DFT results

LiGaS2 in Pna21, wavelength: 2090 | crystal optics for second-harmonic generation (r2SCAN's bands, shifted to HSE06's gap) | walk-off angle along the optimal phase-matching direction at 2090 nm 1.2 degrees | Δn(2090 nm) 0.041 | shortest wavelength generated by phase-matched frequency doubling 653 nm